First-principles data

At the HSE06 on r2SCAN geometries level, AlN (aluminum nitride) (space group P63mc, hexagonal) (wurtzite-type, uniaxial tensile stress ∥ [2-1-10] added to a fixed isotropic tension of 2 GPa, cell otherwise relaxed, stress and strain taken from the prestressed state) (remark: on a coarse k-mesh that may miss the band edges) shows a band gap (at r2SCAN's highest stress) of 4.18 eV. According to HSE06 on r2SCAN geometries, Si (space group Fd-3m, cubic) (uniaxial tension along [111] superimposed on a constant hydrostatic pressure of 4 GPa, other stress components relaxed, stress and strain relative to the hydrostatic state) (remark: on a coarse k-mesh that may miss the band edges) has a band gap (at r2SCAN's highest stress) of 0.00 eV.